compound  method  remark  log10(kf/s⁻¹) at 200 °C  log10(kf/s⁻¹) at 300 °C  log10(kf/s⁻¹) at 400 °C  log10 of the reverse rate constant in s⁻¹ at 300 °C, per site at unit coverages
elementary step Ru(cyclo[CCHCHCHCH])(C2H5)(CO)2(ads) → Ru(C2H5)(CO)2(ads) + cyclo[CCHCHCHCH](ads) on the Ru(10-15) surface  harmonic transition-state theory on optB88-vdW//rev-vdW-DF2  the same calculation in rev-vdW-DF2 missed its lab check on barriers  7.0  8.2  9.0  0.9